Computed values

Crystal, Symmetry, System, Method, Relative energy ΔE_LDA with respect to the trial's reported lower-energy structure [meV atom⁻¹]
copper monotelluride, F-43m, compare: structure, LDA against the same structure, 59